First-principles data

crystal  symmetry  system  functional  result
NiCuMo2Ti8  I4/mmm  -  LDA  density of states within about 0.4 eV of the Fermi level 1.447 states/eV per atom
NiCo3La4Ca2  Cm  -  r²SCAN  density of states within about 0.4 eV of the Fermi level 1.031 states/eV per atom; highest zone-centre vibration of the computed cell 178.2 cm⁻¹; energy of mixing from CaLa2Ni2 and CaLa2Co2 in the Cmmm structure 9.899 meV/atom
Co2LuLaSi2  Imma  under uniaxial strain of +1.2% in the [100] direction  TM  density of states within about 0.4 eV of the Fermi level 0.584 states/eV per atom
Ca2La4Pd3Pt3  I4/mmm  -  LDA  density of states within about 0.4 eV of the Fermi level 0.583 states/eV per atom
Zn6TiZrY4  C2/m  -  HSE06  density of states within about 0.4 eV of the Fermi level 0.519 states/eV per atom; spin polarisation near the Fermi level 0.06 %; largest spin moment on one atom 1.677 μB
AgS  C2/m  -  AM05  density of states within about 0.4 eV of the Fermi level 0.349 states/eV per atom
Al9CuRh2  P-3m1  -  WC  density of states within about 0.4 eV of the Fermi level 0.431 states/eV per atom
SnGeSi4  P3m1  -  PBEsol  density of states within about 0.4 eV of the Fermi level 0.103 states/eV per atom; shear modulus (Hill average) 43.96 GPa; Young's modulus (Hill average) 110.4 GPa; elastic constant C11 135.1 GPa; elastic constant C12 50.45 GPa; elastic constant C13 36.84 GPa